## CsZnGaF<sub>6</sub> (space group P312), lattice fixed to that of CsZnAlF<sub>6</sub>
PBEsol results
wavenumber of the lowest-lying optical phonon at the Brillouin zone centre (negative if imaginary): 61.41 cm⁻¹
mean high-frequency relative permittivity: 2.164
directionally averaged long-wavelength refractive index: 1.471
birefringence (n<sub>e</sub> − n<sub>o</sub>): -0.018

## SrNiGeZn<sub>2</sub> (space group Cmcm)
r2SCAN results
theoretical density: 6.195 g/cm³
mean NN distance: 2.549 Å
cell length a: 6.149 Å
b-axis lattice constant: 9.959 Å
unit-cell edge length c: 6.123 Å
avg. NN distance at the Ge site (5 neighbors): 2.583 Å

## BiGaO2S (space group P4mm)
HSE06+D3 results
volume: 15.9 Å³/atom

## rock-salt TiN (space group Fm-3m), biaxial ε<sub>∥</sub> = -1%, (111) plane
HSE06 results
wavenumber of the lowest-lying optical phonon at the Brillouin zone centre (negative if imaginary): 561.6 cm⁻¹

## Cu<sub>4</sub>Bi (space group I4/m)
HSE12 results
calculated E<sub>g</sub>: 0.00 eV

## CaMgZn<sub>2</sub>Al (space group I-4m2), biaxial ε<sub>∥</sub> = +0.75%, (001) plane
PBEsol results
density of states within about 0.2 eV of the Fermi energy: 0.491 states/eV per atom
strain-induced change in total energy: 0.585 meV per atom
average in-plane normal stress (+ tensile, − compressive): 0.588 GPa

## AuSn (space group P6/mmm), lattice fixed to that of CuSn
MACE-MPA-0 (machine-learned potential) results
wavenumber of the lowest-lying optical phonon at the Brillouin zone centre (negative if imaginary): -82.34 cm⁻¹

## inverse Heusler Mn<sub>2</sub>RuSn (space group F-43m), -1.5% biaxial strain in (111), no Poisson relaxation
SevenNet-l3i5 (machine-learned potential) results
remark: without LO-TO splitting
highest Γ-point phonon frequency: 220 cm⁻¹

## CB<sub>4</sub>Cl<sub>6</sub>O (space group R3m)
r2SCAN+D3(BJ) results
remark: without LO-TO splitting
highest Γ-point phonon frequency: 2195 cm⁻¹

## B6PAs3Sb2 (space group P3m1)
r2SCAN results
volume: 14.8 Å³/atom

## KLiNb<sub>2</sub>O<sub>6</sub> (space group R3m)
PBEsol results
volume: 12.6 Å³/atom

## CoPtCu10 (space group C2/m)
vdW-DF-cx results
density of states within about 0.4 eV of the Fermi energy: 0.577 states/eV per atom
spin polarization near E<sub>F</sub>: -43.17 %
largest local spin magnetic moment μ<sub>spin</sub>: 1.334 μB